When transfer of H from adsorbed Ir(Me-amd)(CO)2 to the surface, giving Ir(CH3NC(CH3)NCH2)(CO)2* and H*, on Ir(111) carrying 11.2 Al per nm² (1.61 nm² cell, Me-amd: N,N'-dimethylacetamidinate) is calculated with harmonic transition-state theory on optB88-vdW//rev-vdW-DF2 (remark: the same calculation in rev-vdW-DF2 missed its lab check on clean surfaces' barriers; the surface itself rearranges; an adsorbed state may be short-lived; the barrier may be far too high, as the path may not begin at the reactant's lowest pose; the search may have missed a lower arrangement of the layer; only an estimate, as no saddle converged; may be too fast, as any rise to the separated fragments isn't counted), the log10 of the forward rate constant in s⁻¹ (200 °C) is -0.5, the log10 of the forward rate constant in s⁻¹ (300 °C) is 1.9 and the log10 of the forward rate constant in s⁻¹ (400 °C) is 3.6. We ran harmonic transition-state theory on optB88-vdW//rev-vdW-DF2 on the reaction CH3OH* → CH3* + OH* on Ru(0001) precovered with 1.3 dmpd per nm² (1.59 nm² cell, dmpd: 2,4-dimethylpentadienyl) (remark: the same calculation in rev-vdW-DF2 missed its lab check on clean surfaces' barriers; a structure isn't fully relaxed) and found that its log10 of the forward rate constant in s⁻¹ (200 °C) is 0.7, its log10 of the forward rate constant in s⁻¹ (300 °C) is 3.1, its log10 of the forward rate constant in s⁻¹ (400 °C) is 4.9, its log10 of the backward rate constant in s⁻¹ (300 °C, per site at unit coverages) is -4.1 and its log10 of the reaction probability per collision from the gas (300 °C, if the layer doesn't block it) is -7.7. When the reaction Si2Cl6* → SiCl2SiCl3* + Cl* on Si-terminated CoSi2(111) precovered with 0.7 iPr-dad per nm² (1.49 nm² cell, iPr-dad: 1,4-diisopropyl-1,4-diazabutadiene) is calculated with harmonic transition-state theory on optB88-vdW//rev-vdW-DF2 (remark: the same calculation in rev-vdW-DF2 missed its lab check on clean surfaces' barriers; may be too fast, as any rise to the separated fragments isn't counted), the log10 of the forward rate constant in s⁻¹ (200 °C) is 2.6, the log10 of the forward rate constant in s⁻¹ (300 °C) is 4.2, the log10 of the forward rate constant in s⁻¹ (400 °C) is 5.4 and the log10 of the reaction probability per collision from the gas (300 °C, if the layer doesn't block it) is -5.0. We ran harmonic transition-state theory on RPBE//rev-vdW-DF2 on the reaction SiH2I2* → SiH2I* + I* on Si-terminated NbSi2(10-12) precovered with 5.2 I per nm² (simulation cell of 1.53 nm² in the surface plane) (remark: the surface itself rearranges; a lower path, on which other bonds change too, may exist; the reactant is unbound in this method, so this means little) and found that its log10 of the forward rate constant in s⁻¹ (200 °C) is -3.6, its log10 of the forward rate constant in s⁻¹ (300 °C) is -0.8 and its log10 of the forward rate constant in s⁻¹ (400 °C) is 1.1.